compound & symmetry & system & theory & remark & result \\
\hline
Ti$_{2}$Pt$_{2}$AlSb (101) & #122 & top layer half a plane of Pt, then TiSb, from the bulk band edges & r2SCAN & - & electron affinity χ 3.6 eV \\
cesium hexachloroiridate(IV) & No. 225 & (111)-oriented surface, outermost layer Cs, subsurface 3 Cl, from the bulk band edges & r2SCAN+rVV10 & - & electron affinity χ 5.7 eV \\
ordered Hf$_{0.5}$Zr$_{0.5}$O$_{2}$ & #7 & Si-Si pair ($\mathrm{Si_{Hf}}$–$\mathrm{Si_{Hf}}$), an ordered alloy & HSE06 & some electrons of Si_Hf–Si_Hf(-2) may be the host's own & pairing energy (($\mathrm{Si_{Hf}}$-$\mathrm{Si_{Hf}}$)$^{2-}$ from $\mathrm{Si_{Hf}}^{1-}$ + $\mathrm{Si_{Hf}}^{1-}$, positive means attraction) 1.10 eV \\
BiCuSF2 & Cmcm & (001) surface, ending in half a plane of Cu over F & r2SCAN & - & γ$_{surf}$ 0.5 J m-2 \\
ZnP4 & P41212 & O on P's site, site 8b at 0.01 0.9 0.13 & r2SCAN with HSE06 band edges & further charges may be stable & E(1−/1+) - E$_{VBM}$ 0.80 eV; E$_{CBM}$ - E(1−/1+) 0.75 eV \\
Sr2Ru3O8 & C2/m & (100) surface, ending in Sr over 4 O, from the bulk band edges & HSE06 & The ionisation energy lies outside the usual range, so it may be wrong & electron affinity χ 0.9 eV \\
Ti$_{3}$SiN$_{4}$ (111) & #221 & top layer N (out of 4 N), then Ti$_{3}$Si and, on the other side, top layer 3 N (out of 4 N), then Ti$_{3}$Si & r2SCAN & - & directionally averaged mean tensile surface stress f 2.8 N/m \\
ScWO4 & Cmmm & (111) surface, ending in 2 O over ScW & r2SCAN+U & - & energy of filled surface states above the top of the valence band 0.16 eV; direction-averaged surface stress (tensile positive) 1.1 N/m \\